{"formula": "Ba2HfZrO6", "sg": "P4/mmm", "case": "-1.5% uniaxial strain along [110], other dimensions held", "xc": "HSE06@PBE", "theoretical smallest direct gap [eV]": 5.311}